Calculations on interstitial Cu near the interface of SiO2 on Si3N4 (0.5 Å into the amorphous SiO2 from interface 2, bonded to 2 N + 2 O at charge +2, bonded to 1 N + 1 O + 2 Si at charge -1) with r2SCAN (remark: one site in one model; shallow levels aren't counted; its depth differs with its charge) yield a most stable defect charge state with the Fermi energy at the amorphous Si3N4 valence-band edge of 1 e and a stable defect charge for the Fermi level at the bottom of the conduction band of amorphous Si3N4 of -1 e.